DFT-r2SCAN predicts that spinel V$_{2}$MgO$_{4}$ (space group Fd$\bar{3}$m, cubic) ([001] axis strained uniaxially by -1.6%) (remark: not the ground state) has a mass density of 4.276 g/cm^3, a mean nearest-neighbor separation of 1.974 angstrom, a shortest center-to-vertex distance in the O coordination polyhedron of 1.959 angstrom, a maximum distance from O to its first-shell neighbors of 2.023 angstrom and an average lateral strain of 0.816 %. As measured, unstrained V2MgO4 (spinel, Fd-3m) has a density of 4.246 g/cm³ (X-ray density).
DFT-r2SCAN gives tetragonal AuLaOS (space group P4/nmm, tetragonal) a mass density of 8.558 g/cm^3, a mean nearest-neighbor separation of 2.546 angstrom, a unit-cell parameter a of 4.062 angstrom, a lattice parameter c of 9.031 angstrom and an Au-site bond length averaged over the 4 nearest neighbours of 2.714 angstrom.
DFT-r2SCAN gives monoclinic SiGe$_{4}$C (space group Cm, monoclinic) a mass density of 5.010 g/cm^3, a mean nearest-neighbor separation of 2.150 angstrom, a unit-cell parameter a of 12.37 angstrom, a b lattice parameter of 3.709 angstrom, a lattice parameter c of 5.281 angstrom and a lattice angle β of the conventional cell of 115.2 deg.
DFT-r2SCAN predicts that rhombohedral Zn$_{4}$MgSe$_{2}$Te$_{3}$ (space group R3m, rhombohedral) has a mass density of 5.063 g/cm^3, a mean nearest-neighbor separation of 2.558 angstrom, a unit-cell parameter a of 4.238 angstrom, a lattice parameter c of 52.30 angstrom and a Zn-site bond length averaged over the 4 nearest neighbours of 2.575 angstrom.
DFT-PBEsol predicts that triclinic HfMg$_{4}$Ge$_{3}$O$_{12}$ (space group P$\bar{1}$, triclinic) has a mass density of 5.823 g/cm^3, a mean nearest-neighbor separation of 1.930 angstrom, a unit-cell parameter a of 5.043 angstrom, a b lattice parameter of 5.236 angstrom, a lattice parameter c of 7.409 angstrom and a Mg-site bond length averaged over the 8 nearest neighbours of 2.311 angstrom.
DFT-r2SCAN predicts that monoclinic CoV (space group P2$_{1}$/m, monoclinic) has a mass density of 7.947 g/cm^3, a mean nearest-neighbor separation of 2.334 angstrom, a unit-cell parameter a of 2.552 angstrom, a b lattice parameter of 4.135 angstrom, a lattice parameter c of 4.382 angstrom and a lattice angle β of the conventional cell of 96.69 deg.
DFT-r2SCAN gives ZrTa2VSi2 (space group Cm) a mass density of 9.646 g/cm^3, a mean nearest-neighbor separation of 2.594 angstrom, a unit-cell parameter a of 8.625 angstrom, a b lattice parameter of 5.051 angstrom, a lattice parameter c of 6.161 angstrom and a lattice angle β of the conventional cell of 134.1 deg.
DFT-r2SCAN gives SiGe (space group Pmma) a mass density of 3.920 g/cm^3, a mean nearest-neighbor separation of 2.385 angstrom, a unit-cell parameter a of 3.922 angstrom, a b lattice parameter of 3.927 angstrom, a lattice parameter c of 5.541 angstrom and a d$_{min}$(Si–any atom) of 2.368 angstrom.
DFT-HSE06 gives Mg2La2CuAgP4 (space group Cm) a mass density of 4.830 g/cm^3, a mean nearest-neighbor separation of 2.612 angstrom, a unit-cell parameter a of 15.69 angstrom, a b lattice parameter of 4.216 angstrom, a lattice parameter c of 7.302 angstrom and a lattice angle β of the conventional cell of 117.7 deg.
DFT-r2SCAN gives tetragonal AlFe$_{2}$ (space group I4/mcm, tetragonal) a mass density of 5.898 g/cm^3, a mean nearest-neighbor separation of 2.389 angstrom, a unit-cell parameter a of 5.613 angstrom, a lattice parameter c of 4.956 angstrom and an Al-site bond length averaged over the 10 nearest neighbours of 2.477 angstrom.
DFT-r2SCAN predicts that cubic CuMoZr$_{2}$ (space group Fm$\bar{3}$m, cubic) has a mass density of 7.918 g/cm^3, a mean nearest-neighbor separation of 2.856 angstrom, a unit-cell parameter a of 6.595 angstrom and a Cu-site bond length averaged over the 8 nearest neighbours of 2.856 angstrom.
r2SCAN+rVV10 gives orthorhombic ZnCuAs (space group Cmcm, orthorhombic) a mass density of 6.973 g/cm^3, a mean nearest-neighbor separation of 2.540 angstrom, a unit-cell parameter a of 2.802 angstrom, a b lattice parameter of 17.11 angstrom, a lattice parameter c of 4.050 angstrom and an As-site bond length averaged over the 6 nearest neighbours of 2.638 angstrom.
DFT-r2SCAN predicts that tetragonal Al$_{2}$InW (space group I4/mmm, tetragonal) has a mass density of 8.796 g/cm^3, a mean nearest-neighbor separation of 2.825 angstrom, a unit-cell parameter a of 3.996 angstrom, a lattice parameter c of 8.340 angstrom and an In-site bond length averaged over the 12 nearest neighbours of 2.867 angstrom.
DFT-r2SCAN gives ScTlGeBr6 (space group P312) a mass density of 4.276 g/cm^3, a mean nearest-neighbor separation of 2.749 angstrom, a unit-cell parameter a of 7.085 angstrom, a lattice parameter c of 7.160 angstrom and a Br-site bond length averaged over the 2 nearest neighbours of 2.729 angstrom.
DFT-HSE06 predicts that rhombohedral MnCd$_{4}$SeTe$_{4}$ (space group R3m, rhombohedral) (remark: not the ground state) has a mass density of 5.421 g/cm^3, a mean nearest-neighbor separation of 2.764 angstrom, a unit-cell parameter a of 4.562 angstrom, a lattice parameter c of 55.77 angstrom and a Mn-site bond length averaged over the 4 nearest neighbours of 2.773 angstrom.
DFT-HSE06 gives tetragonal GaCd$_{2}$LiO$_{4}$ (space group I$\bar{4}$2m, tetragonal) a mass density of 5.581 g/cm^3, a mean nearest-neighbor separation of 1.968 angstrom, a unit-cell parameter a of 4.793 angstrom, a lattice parameter c of 9.468 angstrom and a Cd-site bond length averaged over the 4 nearest neighbours of 2.177 angstrom.
DFT-r2SCAN gives tetragonal SnPd$_{2}$Ag$_{2}$Sb (space group P4mm, tetragonal) a mass density of 9.813 g/cm^3, a mean nearest-neighbor separation of 2.737 angstrom, a unit-cell parameter a of 3.975 angstrom, a lattice parameter c of 7.166 angstrom and a Pd-site bond length averaged over the 9 nearest neighbours of 2.842 angstrom.
DFT-r2SCAN predicts that Au2ZnSnS3Te (space group Cm) has a mass density of 6.649 g/cm^3, a mean nearest-neighbor separation of 2.407 angstrom, a unit-cell parameter a of 8.226 angstrom, a b lattice parameter of 7.889 angstrom, a lattice parameter c of 7.407 angstrom and a lattice angle β of the conventional cell of 123.6 deg.
DFT-r2SCAN gives cubic InCu$_{4}$La (space group F$\bar{4}$3m, cubic) (biaxially strained by -1% in the (001) plane) a mass density of 8.527 g/cm^3, a mean nearest-neighbor separation of 2.695 angstrom, a shortest center-to-vertex distance in the La coordination polyhedron of 3.038 angstrom, a maximum distance from La to its first-shell neighbors of 3.179 angstrom and a perpendicular strain ε$_{⊥}$ along the (001) normal of 1.154 %.
DFT-r2SCAN predicts that cubic Ni$_{3}$Nb (space group Pm$\bar{3}$m, cubic) has a mass density of 9.179 g/cm^3, a mean nearest-neighbor separation of 2.582 angstrom, a unit-cell parameter a of 3.651 angstrom and a Ni-site bond length averaged over the 12 nearest neighbours of 2.582 angstrom.
DFT-r2SCAN predicts that orthorhombic Zn$_{2}$AsN$_{3}$ (space group Cmc2$_{1}$, orthorhombic) has a mass density of 5.969 g/cm^3, a mean nearest-neighbor separation of 1.858 angstrom, a unit-cell parameter a of 9.595 angstrom, a b lattice parameter of 5.575 angstrom, a lattice parameter c of 5.154 angstrom and an As-site bond length averaged over the 4 nearest neighbours of 1.810 angstrom.
DFT-HSE06 predicts that cubic BiNa$_{3}$S$_{4}$ (space group I$\bar{4}$3m, cubic) has a mass density of 3.539 g/cm^3, a mean nearest-neighbor separation of 2.637 angstrom, a unit-cell parameter a of 7.251 angstrom and a Bi-site bond length averaged over the 4 nearest neighbours of 2.432 angstrom.
DFT-r2SCAN gives hexagonal Sn$_{2}$Cu$_{4}$Ti$_{3}$ (space group P$\bar{6}$2m, hexagonal) a mass density of 7.389 g/cm^3, a mean nearest-neighbor separation of 2.514 angstrom, a unit-cell parameter a of 6.399 angstrom, a lattice parameter c of 4.025 angstrom and a Sn-site bond length averaged over the 9 nearest neighbours of 2.723 angstrom.
DFT-HSE06 predicts that monoclinic Cu$_{4}$Li$_{3}$NaS$_{4}$ (space group C2/m, monoclinic) has a mass density of 3.779 g/cm^3, a mean nearest-neighbor separation of 2.426 angstrom, a unit-cell parameter a of 15.63 angstrom, a b lattice parameter of 3.860 angstrom, a lattice parameter c of 6.841 angstrom and a lattice angle β of the conventional cell of 114.8 deg.
DFT-r2SCAN gives rhombohedral Y$_{4}$Sr$_{2}$BaO$_{9}$ (space group R3, rhombohedral) a mass density of 5.122 g/cm^3, a mean nearest-neighbor separation of 2.282 angstrom, a unit-cell parameter a of 6.001 angstrom, a lattice parameter c of 25.33 angstrom, a mean nearest-neighbour (NN) distance of strontium for a coordination number of 3 of 2.486 angstrom and a mean nearest-neighbour (NN) distance of barium for a coordination number of 3 of 2.636 angstrom.
DFT-r2SCAN predicts that B2 RhAl (space group Pm-3m) (-1% uniaxial strain along [110]) has a mass density of 8.204 g/cm^3, a mean nearest-neighbor separation of 2.565 angstrom, a shortest center-to-vertex distance in the Rh coordination polyhedron of 2.565 angstrom, a maximum distance from Rh to its first-shell neighbors of 2.586 angstrom and an average lateral strain of 0.283 %. When unstrained RhAl (Pm-3m) is measured, the density is 8.1 g/cm³ (X-ray).
DFT-r2SCAN gives rhombohedral AlInZn$_{3}$SeS$_{5}$ (space group R3, rhombohedral) a mass density of 3.949 g/cm^3, a mean nearest-neighbor separation of 2.328 angstrom, a unit-cell parameter a of 6.698 angstrom, a lattice parameter c of 18.74 angstrom, a mean nearest-neighbour (NN) distance of selenium for a coordination number of 3 of 2.378 angstrom and a mean nearest-neighbour (NN) distance of sulfur for a coordination number of 3 of 2.368 angstrom.
DFT-r2SCAN gives rhombohedral ordered SrSe$_{0.5}$Te$_{0.5}$ (space group R$\bar{3}$m, rhombohedral) a mass density of 4.631 g/cm^3, a mean nearest-neighbor separation of 3.215 angstrom, a unit-cell parameter a of 4.586 angstrom, a lattice parameter c of 22.55 angstrom and a d$_{min}$(Sr–any atom) of 3.182 angstrom.
DFT-r2SCAN gives monoclinic Au$_{2}$Rb$_{2}$Cs$_{2}$AsP (space group Pm, monoclinic) a mass density of 5.664 g/cm^3, a mean nearest-neighbor separation of 3.004 angstrom, a unit-cell parameter a of 6.561 angstrom, a b lattice parameter of 6.653 angstrom, a lattice parameter c of 6.638 angstrom and a lattice angle β of the conventional cell of 108.6 deg.
DFT-r2SCAN predicts that ZrAgCu (space group P-6m2) has a mass density of 8.603 g/cm^3, a mean nearest-neighbor separation of 2.694 angstrom, a unit-cell parameter a of 4.533 angstrom, a lattice parameter c of 2.848 angstrom and an Ag-site bond length averaged over the 11 nearest neighbours of 2.857 angstrom.
DFT-r2SCAN predicts that triclinic Ag$_{5}$Zn$_{3}$Y$_{2}$Ba$_{2}$ (space group P1, triclinic) has a mass density of 6.671 g/cm^3, a mean nearest-neighbor separation of 2.839 angstrom, a unit-cell parameter a of 6.170 angstrom, a b lattice parameter of 6.252 angstrom, a lattice parameter c of 8.747 angstrom and a mean nearest-neighbour (NN) distance of zinc for a coordination number of 3 of 2.694 angstrom.
DFT-r2SCAN predicts that tetragonal SnInZn$_{2}$Ba (space group I$\bar{4}$m2, tetragonal) has a mass density of 6.596 g/cm^3, a mean nearest-neighbor separation of 2.855 angstrom, a unit-cell parameter a of 4.641 angstrom, a lattice parameter c of 11.72 angstrom and a Zn-site bond length averaged over the 5 nearest neighbours of 2.792 angstrom.